Simulation summary

Compound & Symmetry & System & Theory & C–F interatomic distance (most energetically favourable geometry identified) [Å] \\
\hline
CuAl2 (copper dialuminide) & I4/mcm & C_i-F_i defect pair, θ phase, 96-atom host supercell & r2SCAN & 3.10 \\